Calculated properties

[r²SCAN+rVV10] slab of Si(110) whose top-layer atoms are each capped with one H, etch step H(g) → H (on the site's neighbour Si), with the surface's Si-Si parted (the first reaction of H• near the Si-Si chain bond of (*Si)(*SiH)2SiH), in-plane cell area of 1.25 nm²: change in surface-normal dipole per cell with products adsorbed vs. the pre-reaction surface (outward positive) = -0.03 e Å